compound  symmetry  case  theory  remark  result
MnNi$_5$  Cmmm  (010) facet, thickness t = 15.7 Å  PBEsol  -  magnetic moment 0.95 μB/atom
Co2Pd  P-62m  neutral Co-on-Pd antisite, 36-atom cell, Pd-rich  optPBE-vdW  doubtful: it includes the strain energy of another functional's geometry  E$_{form}$ -0.38 eV